Computed values

Calculations on the reaction [C4H9S]* + MoF6 → F* + [C4H9S]MoF5* at a full inhibitor layer of butanethiol (bound by BuSH → C4H9S* + ½ H2; 6.1 per nm²) on clean tungsten (110) surface (1.48 nm² cell, gas at 10 Pa) with transition-state theory on rev-vdW-DF2//r2SCAN+rVV10 (remark: not checked against measurements; each molecule is taken to wait as the bound ion; from a constrained structure, not a true saddle; the adsorbed precursor is ionized, so this holds only at about one per cell; the top may be a constrained point on the way into the layer; with estimated vibrations) yield a log10 of the rate constant of the reaction from the adsorbed state in s⁻¹ (400 °C) of -7.8.
With transition-state theory on optB88-vdW//r2SCAN+rVV10, we obtain for the reaction F* + Hf(NEtMe)4 → NEtMe* + HfF(NEtMe)3 (Hf(NEtMe)4 = tetrakis(ethylmethylamido)hafnium) on amorphous Al$_2$O$_3$ slab terminated by 7.2 F per nm² (2.22 nm² cell, gas at 10 Pa) (remark: r2SCAN+rVV10 missed its lab check on sticking probabilities; a lower path may exist; includes a rearrangement of the surface; one patch of a glass that a learned potential made; the saddle may be that of another motion; the slab has a lower form; with estimated vibrations) a log10 of the rate constant of the reaction from the adsorbed state in s⁻¹ (250 °C) of -12.6.
Calculations on the reaction O-H* + HfCl4 → O-HfCl3* + HCl at a full inhibitor layer of 1,2,4-triazole (bound by triazole + OH* → C2H2N3* + H2O; 4.2 per nm²) on amorphous HfO$_2$ with 6.7 OH per 100 Å² of surface (1.19 nm² cell, gas at 10 Pa) with transition-state theory on ωB97M-V//r2SCAN+rVV10 (remark: not checked against measurements; from a constrained structure, not a true saddle; one patch of a glass that a learned potential made; with estimated vibrations) yield a log10 of the rate constant of the reaction from the adsorbed state in s⁻¹ (250 °C) of -14.1.
Calculations on the reaction O-H* + TiBr4 → O-TiBr3* + HBr at a full inhibitor layer of (dimethylamino)trimethylsilane (bound by SiMe3(NMe2) + H* → SiC3H9* + C2H7N; 2.8 per nm²) on amorphous SiO$_2$ with 4.1 OH per 100 Å² of surface (1.45 nm² cell, gas at 10 Pa) with transition-state theory on ωB97M-V//r2SCAN+rVV10 (remark: not checked against measurements; one patch of a glass that a learned potential made; the slab has a lower form; with estimated vibrations) yield a log10 of the rate constant of the reaction from the adsorbed state in s⁻¹ (400 °C) of -2.1.